DFT results

compound  space group  system  theory  remark  result
La2Rh3NiAs4  P-4m2  Ge_As center (site 3 of 3), 25% Ge doping  PBEsol+DMFT  -  maximum long-time d-shell magnetic moment in the paramagnetic phase 0.100 μB; instantaneous d-shell moment (maximum over sites) 1.189 μB
Mn2CoZn  P4mm  -  PBEsol+DMFT  -  maximum long-time d-shell magnetic moment in the paramagnetic phase 1.897 μB; instantaneous d-shell moment (maximum over sites) 2.620 μB
Ba2CuO3  Immm  -  PBEsol+DMFT  -  maximum long-time d-shell magnetic moment in the paramagnetic phase 0.052 μB; instantaneous d-shell moment (maximum over sites) 0.692 μB
CaCuO2  Cmcm  V_Cu⁰ center, 32 atoms per supercell  PBEsol+DMFT  -  maximum long-time d-shell magnetic moment in the paramagnetic phase 0.468 μB; instantaneous d-shell moment (maximum over sites) 0.892 μB
α-V2O5  Pmmn  Rh_V center, 1 of 8 replaced  PBEsol+DMFT  -  maximum long-time d-shell magnetic moment in the paramagnetic phase 0.026 μB; instantaneous d-shell moment (maximum over sites) 1.295 μB
Mn5Ga6(001)  Immm  t_film = 11.8 Å  PBEsol+DMFT  -  maximum long-time d-shell magnetic moment in the paramagnetic phase 3.556 μB; instantaneous d-shell moment (maximum over sites) 3.688 μB
NbRhCo4  F-43m  H_i⁰ center, 24 atoms per supercell  PBEsol+DMFT  -  maximum long-time d-shell magnetic moment in the paramagnetic phase 0.611 μB; instantaneous d-shell moment (maximum over sites) 1.742 μB
LiLa2FeO6  R-3  Zn substituting for Fe, 1 in 4  PBEsol+DMFT  not the ground state  maximum long-time d-shell magnetic moment in the paramagnetic phase 2.819 μB; instantaneous d-shell moment (maximum over sites) 3.093 μB
La2Rh4NiAs3  C222  -  PBEsol+DMFT  -  maximum long-time d-shell magnetic moment in the paramagnetic phase 0.323 μB; instantaneous d-shell moment (maximum over sites) 1.217 μB
Rh3Ga2S2  R-3m  -  PBEsol+DMFT  -  maximum long-time d-shell magnetic moment in the paramagnetic phase 0.034 μB; instantaneous d-shell moment (maximum over sites) 1.207 μB; quasiparticle mass enhancement factor m*/mb 1.077
NiO2F(110)  C2221  t_film = 7.9 Å  PBEsol+DMFT  -  maximum long-time d-shell magnetic moment in the paramagnetic phase 1.871 μB; instantaneous d-shell moment (maximum over sites) 1.940 μB
Co2PdNi5  Pbam  V_Pd⁰ center, 32 atoms per supercell  PBEsol+DMFT  -  maximum long-time d-shell magnetic moment in the paramagnetic phase 1.531 μB; instantaneous d-shell moment (maximum over sites) 1.843 μB
NbTi3O8  Pmm2  -  PBEsol+DMFT  -  maximum long-time d-shell magnetic moment in the paramagnetic phase 0.142 μB; instantaneous d-shell moment (maximum over sites) 1.362 μB
MnFe5Pd2  Cmmm  -  PBEsol+DMFT  -  maximum long-time d-shell magnetic moment in the paramagnetic phase 3.759 μB; instantaneous d-shell moment (maximum over sites) 3.877 μB
Sc3CoPd2  P4/mmm  -  PBEsol+DMFT  -  maximum long-time d-shell magnetic moment in the paramagnetic phase 0.299 μB; instantaneous d-shell moment (maximum over sites) 1.438 μB
FeMn2S4  Cm  Fe_Mn⁰ center (4-fold site), 28 atoms per supercell  PBEsol+DMFT  -  maximum long-time d-shell magnetic moment in the paramagnetic phase 3.918 μB; instantaneous d-shell moment (maximum over sites) 4.040 μB
Sc4FeZn3(110)  P4/mmm  t_film = 4.5 Å  PBEsol+DMFT  -  maximum long-time d-shell magnetic moment in the paramagnetic phase 0.300 μB; instantaneous d-shell moment (maximum over sites) 1.777 μB; quasiparticle mass enhancement factor m*/mb 1.070
Ni2SiO4  Fd-3m  -  PBEsol+DMFT  -  maximum long-time d-shell magnetic moment in the paramagnetic phase 1.876 μB; instantaneous d-shell moment (maximum over sites) 1.908 μB
Hf2ZrTi3Sn3  Amm2  -  PBEsol+DMFT  -  maximum long-time d-shell magnetic moment in the paramagnetic phase 0.173 μB; instantaneous d-shell moment (maximum over sites) 1.671 μB; quasiparticle mass enhancement factor m*/mb 1.153
Ta2NbC3(10-10)  P-3m1  t_film = 10.9 Å  PBEsol+DMFT  -  maximum long-time d-shell magnetic moment in the paramagnetic phase 0.078 μB; instantaneous d-shell moment (maximum over sites) 1.655 μB; quasiparticle mass enhancement factor m*/mb 1.014
RbTiSe2(001)  C2/c  t_film = 5.5 Å  PBEsol+DMFT  -  maximum long-time d-shell magnetic moment in the paramagnetic phase 1.005 μB; instantaneous d-shell moment (maximum over sites) 1.576 μB
Fe3Ir(0001)  R-3m  t_film = 4.3 Å  PBEsol+DMFT  -  maximum long-time d-shell magnetic moment in the paramagnetic phase 2.721 μB; instantaneous d-shell moment (maximum over sites) 2.891 μB
A15 V3Pd  -  -  PBEsol+DMFT  -  maximum long-time d-shell magnetic moment in the paramagnetic phase 0.387 μB; instantaneous d-shell moment (maximum over sites) 1.952 μB; quasiparticle mass enhancement factor m*/mb 1.403
Ti6CuTe2  -  film with its surfaces parallel to the (10-10) planes, slab thickness of about 12 Å, indexed in the ordered cell, Ti atoms nearest the surface replaced with Hf  PBEsol+DMFT  -  maximum long-time d-shell magnetic moment in the paramagnetic phase 0.381 μB; instantaneous d-shell moment (maximum over sites) 1.710 μB; quasiparticle mass enhancement factor m*/mb 1.230
Hf5ZrVN7  R3m  -  PBEsol+DMFT  not the ground state  maximum long-time d-shell magnetic moment in the paramagnetic phase 1.897 μB; instantaneous d-shell moment (maximum over sites) 2.405 μB
Ta3W4Mo2(0001)  P-3m1  t_film = 16.5 Å  PBEsol+DMFT  -  maximum long-time d-shell magnetic moment in the paramagnetic phase 0.075 μB; instantaneous d-shell moment (maximum over sites) 1.748 μB; quasiparticle mass enhancement factor m*/mb 1.019
Co3Zn(11-20)  P-6m2  t_film = 3.8 Å  PBEsol+DMFT  -  maximum long-time d-shell magnetic moment in the paramagnetic phase 1.514 μB; instantaneous d-shell moment (maximum over sites) 1.844 μB; quasiparticle mass enhancement factor m*/mb 4.033
Co4Pt4Ni  I4/mmm  -  PBEsol+DMFT  -  maximum long-time d-shell magnetic moment in the paramagnetic phase 1.134 μB; instantaneous d-shell moment (maximum over sites) 1.745 μB
Mn3AuN  Pm-3m  -  PBEsol+DMFT  not the ground state  maximum long-time d-shell magnetic moment in the paramagnetic phase 3.531 μB; instantaneous d-shell moment (maximum over sites) 3.699 μB
WVO4  Pmn21  (010) surface, 9.4 Å film  PBEsol+DMFT  -  maximum long-time d-shell magnetic moment in the paramagnetic phase 2.706 μB; instantaneous d-shell moment (maximum over sites) 2.886 μB
MnFe11Ir4  Pm-3m  -  PBEsol+DMFT  -  maximum long-time d-shell magnetic moment in the paramagnetic phase 3.308 μB; instantaneous d-shell moment (maximum over sites) 3.544 μB
Mn2Co2SiGe(11-20)  P-6m2  t_film = 6.0 Å  PBEsol+DMFT  -  maximum long-time d-shell magnetic moment in the paramagnetic phase 3.016 μB; instantaneous d-shell moment (maximum over sites) 3.293 μB